Computed values

* ordered Mg0.4Zn0.6Se (I-4m2), (100) face, 8.1 Å film: r2SCAN+D3(BJ)-ATM electron affinity 3.54 eV
* LaK3Br6 (R-3), (11-20) face, 4.1 Å film: HSE06 electron affinity 3.05 eV
* Ga2NP, (110) thin film, about 9 Å thick (on the ordered crystal's own axes), with As for the outermost P: LDA electron affinity 4.16 eV
* AuYSrSe3 (P21/m), (010) face, 10.2 Å film: HSE06 electron affinity 3.71 eV